Computed values

compound	space group	method	net spin moment [μB per atom]
tetragonal Ni2LiP2	I4/mmm	GGA-PBE	0.00
cubic perovskite MgKCl3	-	r²SCAN+rVV10	0.00
trigonal ZnLiNaS2	P3m1	r²SCAN	0.00
tetragonal GaCo2ThGe	I4mm	r²SCAN	0.00
monoclinic PtMg4O6	C2/m	r²SCAN	0.00
orthorhombic BaNH	Pnma	r²SCAN	0.00
rhombohedral ScCuO2	-	HSE	0.00
cubic PdLi2Sb	F-43m	r²SCAN+rVV10	0.00
CsMgCl3	R-3m	r²SCAN+rVV10	0.00
fluorite ThO2	-	HSE	0.00
tetragonal GaTi4Si7	I-4m2	r²SCAN	0.00
monoclinic Ca2BF7	C2/m	r²SCAN+rVV10	0.00